DFT results

BiGa2AlSe6 (C2/c) was studied in r2SCAN+rVV10, where its minimum Ga–Se interatomic distance equals 2.33 Å, its minimum Al–Se interatomic distance equals 2.40 Å and its minimum Bi–Se interatomic distance equals 2.80 Å.
Within r2SCAN, Li3Tl(NO3)4 (R32, #155) is found to have an energy spacing of the two uppermost valence bands of 0.05 eV.
the Sc-Ta-Fe compound ScTaFe$_4$ (F-43m) was studied in r2SCAN, where its volume-normalized absorption cross section of a small nanosphere in water (400–700 nm) equals 12 μm²/μm³ and its volume-normalized absorption cross section of a small nanosphere in water (700–1350 nm) equals 3.5 μm²/μm³.
Within r2SCAN+rVV10, Ag5Br4Cl2 (C2/m) is found to have a DOS at the Fermi level of 0.62 per eV per atom.
Within r2SCAN, SrRhCu2Ga4 (R-3m) is found to have a Ga 4p electron count per atom (filled states) of 2.4 and an E$_F$-referenced center of mass of the occupied Ga 4p partial DOS of -3.37 eV.
Within r2SCAN+rVV10, sodium mercury protactinium chloride (NaHgPaCl$_6$) (P-31c) is found to have an average Bader volume per Na atom of 9.1 Å3, an average Bader volume per Hg atom of 44.6 Å3, an average Bader volume per Pa atom of 17.6 Å3 and an average Bader volume per Cl atom of 34.3 Å3.
Within r2SCAN, ZnP$_4$O$_{11}$ (P2$_1$/c) is found to have an energy above the convex hull of 0.0 meV/atom, a cohesion energy of 5.07 eV/atom and a density of 2.92 g/cm3.
Within r2SCAN, the Y-Ni compound Y$_2$Ni$_3$ (Fdd2) is found to have an Y 4d contribution to N(E$_F$) in states per eV per Y atom of 0.63 and a Ni 3d contribution to N(E$_F$) in states per eV per Ni atom of 0.46.